When the F-F pair (F on Cu's site) in Cu (space group Fm-3m) (108-site supercell, 5.12 Å apart, on lattice sites 4.37 Å apart, sharing no host neighbours) is calculated with r²SCAN, the displacement of F off the lattice site (the higher of its 2 distinct values) is 0.46 Å.